Formula	Space group	System	Theory	Magnetic-ion share of the DOS at whichever edge of that gap has the smaller share [%]
Li$_{2}$TcCl$_{6}$	No. 12	double counting: following, kelvin: 600	PBEsol+DMFT at 600 K	0.0
MnInO3	P63/mmc	-	PBEsol+DMFT at 600 K	67
NiPS3	C2/m	-	PBEsol+DMFT at 600 K	33
lithium nickel oxide (LiNiO$_{2}$)	No. 88	double counting: following, kelvin: 600	PBEsol+DMFT at 600 K	0.0
cupric oxide (CuO)	No. 131	double counting: following, kelvin: 600	PBEsol+DMFT at 600 K	48
CdMnBr$_{4}$	No. 166	-	PBEsol+DMFT at 600 K	0.0
VOBr	Pmmn	double counting: following, kelvin: 600	PBEsol+DMFT at 600 K	84
KNiO$_{2}$	No. 12	double counting: following, kelvin: 600	PBEsol+DMFT at 600 K	48
BiCrTeO$_{6}$	No. 163	-	PBEsol+DMFT at 600 K	24
Cu$_{3}$(TeO$_{3}$)$_{2}$Br$_{2}$	No. 12	-	PBEsol+DMFT at 600 K	55
pyroxene NaGe$_{2}$VO$_{6}$	-	double counting: following, kelvin: 600	PBEsol+DMFT at 600 K	86
Sr$_{4}$Fe$_{4}$O$_{11}$	No. 139	double counting: following, kelvin: 600	PBEsol+DMFT at 600 K	16
Ca$_{2}$FeO$_{4}$	No. 14	double counting: following, kelvin: 600	PBEsol+DMFT at 600 K	0.0
Cs$_{2}$Mn$_{3}$S$_{4}$	No. 72	-	PBEsol+DMFT at 600 K	45
LiMnTiBr6	P312	double counting: following, kelvin: 600	PBEsol+DMFT at 600 K	85
La$_{2}$NiRhO$_{6}$	No. 14	double counting: following, kelvin: 600	PBEsol+DMFT at 600 K	60
Ba$_{2}$NiTeO$_{6}$	No. 166	-	PBEsol+DMFT at 600 K	9
Li$_{2}$NiW$_{2}$O$_{8}$	No. 2	-	PBEsol+DMFT at 600 K	6
FeAl2I8	C2/m	-	PBEsol+DMFT at 600 K	7
BaSrTcO4	P4/nmm	double counting: following, kelvin: 600	PBEsol+DMFT at 600 K	66
Li$_{2}$FeO$_{3}$	No. 144	double counting: following, kelvin: 600	PBEsol+DMFT at 600 K	44
cesium manganese iodide (CsMnI$_{3}$)	No. 194	-	PBEsol+DMFT at 600 K	28
FeTaV$_{2}$O$_{8}$	No. 71	double counting: following, kelvin: 600	PBEsol+DMFT at 600 K	0.0
MnScTiO4	C2/c	double counting: following, kelvin: 600	PBEsol+DMFT at 600 K	83
MnTiBr$_{5}$	No. 20	double counting: following, kelvin: 600	PBEsol+DMFT at 600 K	85
Pb$_{2}$CoVO$_{5}$	No. 62	double counting: following, kelvin: 600	PBEsol+DMFT at 600 K	0.0
K$_{2}$MnCl$_{5}$	No. 123	double counting: following, kelvin: 600	PBEsol+DMFT at 600 K	0.0
Mn$_{5}$O$_{8}$	No. 12	double counting: following, kelvin: 600	PBEsol+DMFT at 600 K	56